| formula | symmetry | system | expt. | method | calculated band gap [eV] |
|---|---|---|---|---|---|
| rubidium hexafluorotantalate (RbTaF6) | Fm-3m | - | - | SG4 | 6.56 |
| TiW3 | Fm-3m | fixed W3Mo cell | - | HISS | 0.00 |
| ordered Ge0.5SiSn0.5PbC2 | P1 | -0.5% [001] uniaxial strain | - | DD-PBE0 | 1.01 |
| Nb2S5 | P2_1/m | - | - | evGW0@r2SCAN | 1.32 |
| NaRhS2 | P-3m1 | - | - | DFT-HSE06 | 2.14 |
| C3Ta2V | P4/nmm | - | - | DFT-r2SCAN | 0.00 |
| K2PdS2 | Immm | - | - | PBEsol+DMFT | 1.51 |
| GeZn3 | Pm-3m | - | - | DFT-PBEsol | 0.00 |
| CsGaS2-mC16 | - | - | - | GW (G₀W₀@HSE06) | 5.28 |
| Ba3V2O8 | R-3m | - | optical gap = 4.0 eV (rhombohedral, fundamental absorption boundary, optical absorption) | DFT-HSE06 | 5.38 |
| Y2C3N6 | C2/m | +2.4% biaxial strain in the (001) plane, other dimensions held | - | N12 | 2.56 |
| cubic boron arsenide | - | - | band gap = 1.82 eV (zincblende) | DFT (LDA) | 1.23 |